First-principles data

r2SCAN ΔSCF on r2SCAN+rVV10 geometries run on amorphous Al2O3 with a surface OH density of 7.2 nm⁻², surface Al atom (bonded to 4 O, and to O of the adsorbate; 1.7 Å below the adsorbate-free surface's top heavy atom) beside intact adsorbed Hf(OtBu)4, θ = 0.45 nm⁻² (remark: its lab check passed, but had no case like this; one small patch, and a learned potential made the glass; the surface is metastable, as it has a lower form; partly dissociated, with a bond stretched by over 18%; a bond of the surface opens) finished: binding energy offset of the aluminum 2p3/2 photoemission peak from the substrate's own peak = 0.41 eV, initial-state Al 2p3/2 chemical shift referenced to the substrate signal = 0.38 eV, relaxation contribution to the Al 2p3/2 chemical shift with respect to the substrate peak = 0.03 eV
HISS run on near-interfacial V_O defect with one H atom added, a-La2O3 on a-SiO2, 6.1 Å from interface 1 on the amorphous La2O3 side (remark: one site in one model; shallow levels aren't counted; the passivant doesn't stay bonded at the defect; includes a wider rearrangement of the stack; its depth differs with its charge) finished: stable charge state at the a-La2O3 VBM = 3 e, stable defect charge for the Fermi level at the bottom of the conduction band of amorphous La2O3 = 1 e
r2SCAN ΔSCF on r2SCAN+rVV10 geometries run on bare Al(111), O atom (in CO; bonded to C) of reacted CO2 (split into O (on Al) and CO (on Al)), coverage 0.91 per nm² (remark: not checked against measurements; other products may be lower) finished: O 1s BE shift (after adding the work function of the surface without adsorbates, reference: O attached to C in CO2 vapor) = -4.73 eV, O 1s BE shift, initial-state part (adsorbate-free surface WF added, reference: O bonded to C in gas-phase CO2) = 0.41 eV, electronic relaxation part of the work-function-corrected oxygen 1s XPS shift vs. O attached to C in CO2 vapour (Φ of the adsorbate-free surface added) = -5.14 eV
TASK on r2SCAN+rVV10 geometries run on 2H-MoTe2 (P63/mmc) with N on 6.25% of the Te sites (1.6×10²¹ cm⁻³), bulk layered crystal, periodic array of neutral dopants, at the undoped r2SCAN+rVV10 lattice, no spin-orbit coupling (remark: not checked against measurements) finished: energy of the conduction valley at K relative to the band edge in the undoped host = 0.027 eV, Ev − Ev,K (undoped host) = 0.040 eV
r2SCAN on r2SCAN+rVV10 geometries run on interstitial O at the 180° DW on (100) of polar orthorhombic Hf0.5Zr0.5O2, space group Pca21, tetragonal distortion reversed and polar layers not offset, cation ordering in planes alternating along c, charge -2, defect at fractional (0, 0, 0.5) of the non-polar parent cell, areal density one defect per 51 Å² of wall (remark: not checked against measurements; uncorrected for its images' field, which can attract the wall) finished: unsigned energy difference of the defect between the two domains = 0.012 eV
r2SCAN+rVV10 run on Ge(110), with one H on each top Ge atom, etch step (*Ge)(*GeH)2Ge(NH2) + HCl(g) → (*Ge)(*GeH)GeCl(NH2) + *GeH2 (HCl breaking the Ge-Ge chain bond), 1.36 nm² cell (remark: so low a frequency is only rough) finished: transition-state imaginary frequency ν‡ (lower limit) = 196 cm-1
r2SCAN+rVV10 run on short-circuited metal-ferroelectric-metal capacitor with (001)-oriented Pca21 Hf0.5Zr0.5O2 and RuAl(110) electrodes, 8 cation planes thick, ordered alloy, CsCl-type RuAl strained to fit the film, abrupt single-domain model, polarization counted from cubic fluorite, with 1/2 F added for each outermost cation at its top interface, at the bottom electrode (remark: this method missed its lab check; includes any change in the interface's bonding) finished: change in electron barrier height on polarisation reversal (pointing away from the electrode minus towards it) = -0.03 eV, λ_eff = -0.002 angstrom
HSE06 on r2SCAN geometries run on amorphous indium gallium zinc oxide with an atomic ratio of In:Ga:Zn = 4:2:3, O atom (bonded to 2 In and 1 Ga; 3.98 Å from the defect) at an O vacancy (charge 0; the missing O was bonded to 2 In and 2 Zn; nearest metals Zn at 1.8 Å, In at 1.9 Å, Zn at 2.1 Å, In at 2.4 Å and Ga at 3.4 Å) (remark: such values missed their lab check; a learned potential made the glass) finished: ¹⁷O quadrupole coupling constant (C_Q) = 5.17 MHz
HISS run on quartz (silicon(IV) oxide) [P3_221, No. 154], pair made of the oxygen self-interstitial and a zirconium dopant on a silicon site, total magnetization (μB): 1 for q = -1, 0 for q = -2, metastable minimum for q = -2 (remark: the carrier changes its orbital on the way; one vibration describes it poorly; such barriers missed their lab check, and real ones can be far lower) finished: nonradiative hole capture barrier in the Marcus approximation, charge state -2 before capture = 0.67 eV
hybrid DFT (HSE06) run on silicon vacancy (V_Si) near the interface of SiO2 with (110)-oriented Si0.75Ge0.25 coherently strained to silicon, at a depth of 2.9 Å in the Si0.75Ge0.25 from interface 1, with 2 Ge + 2 Si as nearest neighbors (remark: one site in one model; a metastable level; the carrier is trapped on other atoms nearby; this method missed its lab check) finished: thermodynamic charge-state transition energy (-1/-2) from the valence band top of Si0.75Ge0.25 = 0.70 eV, EC − Et (-1/-2, Si0.75Ge0.25) = 0.19 eV, defect level (-1/-2) above EV of a-SiO2 = 4.52 eV, trap depth below the conduction band of amorphous SiO2, -1/-2 transition = 2.95 eV
transition-state theory with Eckart tunneling on r2SCAN-D4//ωB97X-D3(BJ) run on gas-phase reaction Al(CH3CH(CH3)O)(CH3)2 + SiCl(OSiH3)3 → Al(CH3)2Cl + Si(OSiH3)3(OCH(CH3)2), second reactant: a molecular model of a chloride; surface modeled: silica (remark: not checked against measurements; overstated, as the saddle lies below the reactants) finished: log10 k at 100 °C (high-pressure limit, k in cm³ molecule⁻¹ s⁻¹) = -15.3, log10 k at 200 °C (high-pressure limit, k in cm³ molecule⁻¹ s⁻¹) = -15.8, log10 k at 300 °C (high-pressure limit, k in cm³ molecule⁻¹ s⁻¹) = -16.1, log10 k at 400 °C (high-pressure limit, k in cm³ molecule⁻¹ s⁻¹) = -16.3
harmonic transition-state theory on r2SCAN+rVV10//rev-vdW-DF2 run on SiH4* dissociation into SiH3* + H* on the Ru(10-15) surface at an acac coverage of 1.8 nm⁻², 1.69 nm² cell, acac: acetylacetonate (remark: the same calculation in rev-vdW-DF2 missed its lab check on clean surfaces' barriers) finished: lg(k_rev/s⁻¹) at 300 °C, site-normalised, unit coverages = 11.0, log10 of the reactive uptake coefficient at 300 °C, excluding site blocking by the layer = 0.0
r2SCAN ΔSCF on r2SCAN+rVV10 geometries run on surface-hydroxylated m-HfO2(-111) (2.3 OH_t and 2.3 OH_br per nm²), C atom (in C3H8AlO2; bonded to 3 H and C; one of 2 alike) of the adsorbed product of the step O-AlMe(OiPr)* + H2O → O-Al(OH)(OiPr)* + CH4 (earlier: AlMe2(OiPr) monomer binds at O-H and loses Me as CH4), θ = 0.76 nm⁻² (remark: not checked against measurements; the product may have lower forms) finished: carbon 1s core-electron binding energy shift (ΔCEBE) relative to C bonded to 3 H and one C in gaseous (CH3)2AlOCH(CH3)2 = -0.52 eV, initial-state part of the C 1s shift (relative to C bonded to 3 H and C in gaseous AlMe2(OiPr)) = 0.52 eV, final-state part of the C 1s core-level shift relative to C bonded to 3 H and C in gas-phase AlMe2(OiPr) = -1.04 eV
DFT (r2SCAN) run on surface obtained by adding 5.6 H atoms per nm² to the bare (100) face of TiN, recoil ejection of NH2 from the surface, T = 0 K, supercell area 0.71 nm², outward normal recoil of the whole NH2 species, with its N atom 0.71 Å deeper than the topmost atom and 2 N–Ti bonds to the surface (remark: not checked against measurements) finished: frozen-geometry removal energy E_rem of neutral NH2 = 4.04 eV
DD-r2SCAN run on GaN (gallium mononitride), pair made of a fluorine interstitial defect and a lithium dopant on a gallium site, N↑ − N↓ equivalent to 1 μB at q = 0 and 0 μB at q = -1 (remark: the same atoms are lower as another defect; such barriers missed their lab check, and real ones can be far lower) finished: electron capture barrier Eb (classical, CCD, initial charge state q = 0) = 0.83 eV, Marcus activation energy for electron capture by the defect in charge state 0 = 0.84 eV, nonradiative hole capture barrier in the Marcus approximation, charge state -1 before capture = 0.10 eV
RPBE on rescaled r2SCAN geometries run on TiC (titanium(IV) carbide) [Fm-3m, No. 225], bound F–vacancy pair, with the vacancy on the C site,, F coordinated by 6 Ti, vacancy formation energy included, F referenced to F2 gas and removed C to elemental C (remark: not checked against measurements) finished: E_sol (no ZPE) = -3.17 eV, solution energy including r2SCAN zero-point energy = -3.14 eV
HSE06 ΔSCF on r2SCAN geometries run on amorphous oxide of In and Zn in the atomic ratio 5:1, O atom (neighbours Zn at 2.01 Å (which has 3 O), In at 2.05 Å (6 O), Zn at 2.09 Å (4 O), In at 2.18 Å (6 O); 2.76 Å from the defect) at an O vacancy (charge 0; the missing O was bonded to 1 In and 2 Zn; nearest metals Zn at 1.6 Å, Zn at 1.6 Å, In at 1.8 Å, In at 3.1 Å and In at 3.6 Å) (remark: not checked against measurements; a learned potential made the glass) finished: oxygen 1s core-level binding energy minus its mean value in the film without defects = -0.10 eV
PBEsol on HSE06 geometries run on GaP (gallium monophosphide), platinum dopant on a gallium site, charge +1, spin 1, about Cs symmetry, nucleus: P with 1 Pt at 2.34 Å and 3 Ga at 2.38 to 2.39 Å, 2.34 Å from the atom with the most spin (remark: the ground state is unsure) finished: Voronoi spin population of the atom = 0.242 electrons
r2SCAN+rVV10 run on β-phase Ga2O3 (010) facet with a hydroxyl layer of 5.8 terminally bound and 5.8 bridge-bonded OH per nm², C atom (in C5H7O2; bonded to H and 2 C) of reacted acetylacetone (enol) (split into C5H7O2 (on Ga) and H (on O)), θ = 0.73 nm⁻² (remark: other products may be lower) finished: d(C–H) = 1.08 angstrom, length of the shortest carbon–carbon bond = 1.40 angstrom, maximum C–C bond length = 1.41 angstrom, height above the topmost non-hydrogen atom of the adsorbate-free surface = 1.9 angstrom
collision-limit rate theory on r2SCAN-D4//ωB97X-D3(BJ) run on gas-phase formation of Hf(NH2)3F and HF from Hf(NH2)2F2 and NH3 by protonolysis (remark: the same calculation in ωB97M-V missed its lab check on rates; no saddle was found, and the real rate may be far lower) finished: log10 k∞ at 100 °C (upper limit, k∞ in cm³ molecule⁻¹ s⁻¹) = -26.5, log10 k∞ at 200 °C (upper limit, k∞ in cm³ molecule⁻¹ s⁻¹) = -22.8, log10 k∞ at 300 °C (upper limit, k∞ in cm³ molecule⁻¹ s⁻¹) = -20.4, log10 k∞ at 400 °C (upper limit, k∞ in cm³ molecule⁻¹ s⁻¹) = -18.7
DFT (LDA) run on Cr-substituted GaN in the layered hexagonal phase, kept flat, with Cr at 8.33% cation-site occupancy, stress-free, Ga44Cr4N48 SQS supercell, one configuration (remark: not checked against measurements) finished: relative energy with respect to the wurtzite phase = 411.1 meV per formula unit
r2SCAN+rVV10 run on MFM capacitor at V = 0 (film: Pca21 Hf0.5Zr0.5O2 (001), both electrodes: TiN (111) with Ti termination), 8 cation planes thick, ordered alloy, rock-salt TiN strained to fit the film, abrupt single-domain model, polarization counted from cubic fluorite, with W in place of the metal of the electrode's first plane at its top interface, polarized toward the top interface, at the interface that the polarization points away from (remark: not checked against measurements) finished: vertical distance between the outermost film cations and the electrode's surface plane = 2.80 angstrom, corrugation of the electrode plane nearest the film = 0.17 angstrom, Q_Bader/A of the electrode's nearer half = 5.64 e/nm², mean Bader charge q_Bader of the film's outermost O = -1.40 e, z(outermost O) − z(outermost cations) in the film (z pointing outward) = 1.71 angstrom
r2SCAN with HSE06 band edges run on YAl3N4 [Cm], Nb on Y's site, an ordered alloy (remark: such peaks were too low in GaN) finished: peak photon energy emitted if hole capture by the +1 charge state is radiative = 2.01 eV
r2SCAN-D4/SMD//B3LYP-D4 run on the aqueous cleavage of the In-N bond of In(OH)2(H2O)-NH2 (a cluster model of InN) by H3PO4, 3 further explicit waters, etchant at 1 mol/L, an alternative to the lowest path found, a path on which the metal first binds the new group (remark: this method missed its lab check; the metal has fewer neighbors than in many solids, so may react far more easily than its film; the metal may hold too few waters; ωB97M-V's barriers on metals are below measured ones) finished: Gibbs free energy barrier at 25 °C (largest rise from the reactants or any preceding minimum) = 63.9 kJ/mol